Simulation summary

At the hybrid DFT (HSE06) level, Ta₈Ag (space group C2/m) shows a computed bandgap energy of 0.00 eV. According to HSEsol, TaNb₆Mo₂ (100) (space group C2/m) (14.6-Å-thick slab) has a computed bandgap energy of 0.00 eV. At the TASK level, NaLiSeO₄ (100) (space group I-4) (5.3-Å-thick slab) shows a computed bandgap energy of 6.35 eV. According to DFT (LDA), V₄C₂PS (11-20) (space group P-6m2) (7.6-Å-thick slab) has a computed bandgap energy of 0.00 eV.